DFT results

AlNiCoSi<sub>2</sub> [P2<sub>1</sub>/m, No. 11] by DFT (LDA) (remark: doubtful: it includes the strain energy of another functional's geometry) -> energy relative to the P2/c order 2.613 meV/atom
ordered Sn<sub>0.75</sub>Ge<sub>0.25</sub>Te [Fmmm, No. 69] by DFT (r2SCAN) (remark: doubtful: the cells may differ in a second way, such as a distortion that only some of them made, so their differences needn't come from the stated change) -> energy relative to the P2/c order 9.388 meV/atom